Computed values

formula; symmetry; functional; remark; enthalpy of formation [eV/atom]
orthorhombic B1 Ga3 In2 N6; Pmm2; optB88-vdW; -; -0.3
ScGaAl2N4; P4mm; PET-MAD-S 1.6 (machine-learned potential); -; -1.3
rhombohedral Ca3 Mo1 O6; R-3; DFT-LDA; doubtful: it includes the strain energy of another functional's geometry; -3.1
rhombohedral C1 Ge2 Si7; R3m; DFT (PBEsol); -; 0.2
trigonal B1 Ga3 N2 P2; P3m1; TM; -; -0.2
trigonal Al3 As1 Sb2; P3m1; DFT-LDA; doubtful: it includes the strain energy of another functional's geometry; -0.2
monoclinic H1 La1 O2; P21/m; r2SCAN+D3(BJ); -; -2.8
trigonal Ru1 Ti2; P-3m1; DFT (PBEsol); -; -0.5
tetragonal Ag5 Sb1 Y1; P4/mmm; HSE06 hybrid DFT; doubtful: it relaxed to a cell whose proportions differ from the given one's by over 8%; 0.0
monoclinic Nb1 Si2 Zr1; P21/m; DFT (PBEsol); -; -0.8
tetragonal ordered Rb0.5Li0.5Br; P4/nmm; HSE06 hybrid DFT; -; -1.8
tetragonal Ag1 Au1 Ti4 Zr6; I4/mmm; r2SCAN+rVV10; -; -0.1
tetragonal Cu2 Ge1 Te4 Zn1; I-42m; DFT (PBEsol); -; -0.1
cubic B3 In1 N4; P-43m; PET-OMat-S (machine-learned potential); -; -0.2
cubic Ni5 Sc1; F-43m; r2SCAN meta-GGA; -; -0.2
triclinic Al2 Ge4 O11; P-1; HSE06+D3(BJ); -; -2.1
hexagonal Ag5 Pt1; P-62m; PET-OMat-S (machine-learned potential); -; 0.0
monoclinic ordered Ba0.5Sr0.5LaF5; C2; HSE06 hybrid DFT; -; -4.2
Cs3Bi3Te2SSe3; Cm; rMS-RPBEl; -; -0.6
cubic Mg1 O1 Y3; Pm-3m; r2SCAN meta-GGA; -; -1.3
BeZnSi2Sb3P; P1; r2SCAN+SOC; doubtful: it includes the strain energy of another functional's geometry; -0.1
Cd4Zn2STe5; P3m1; HSE06 hybrid DFT; doubtful: it includes the strain energy of another functional's geometry; -0.6
TiPtS3Se; P3m1; optB88-vdW; -; -0.7
CuIrSiS4; Imma; SOGGA; -; -0.6